Calculated properties

With PBEsol on rescaled r2SCAN geometries, we obtain for a freestanding (110) thin film (t = 1.13 nm) of CoSi₂ in No. 225 (number of atomic layers: 6, T: 300 K, transport axis: [11̄0]) (remark: not checked against measurements) a G_ball/W of 9.60 G₀/nm, an area-normalized ballistic conductance of 0.660 ×10¹⁵ S/m², a ballistic conductance per area normalized to the bulk value of 0.821 and a conductivity ratio σ/σ_bulk assuming equal, constant relaxation times of 0.644. With PBEsol + non-self-consistent spin-orbit coupling on rescaled r2SCAN geometries, we obtain for a free-standing 1.09 nm thick (110) film of Ir in Fm-3m (8 atomic layers, with 9.5 F atoms/nm² adsorbed in an ordered layer on the top face, 300 K, current along [1-10]) (remark: not checked against measurements; functionals differ widely on its moments) a G_ball/W of 17.9 G₀/nm, an area-normalized ballistic conductance of 1.28 ×10¹⁵ S/m², a ballistic conductance per area normalized to the bulk value of 0.659 and a conductivity ratio σ/σ_bulk assuming equal, constant relaxation times of 0.454.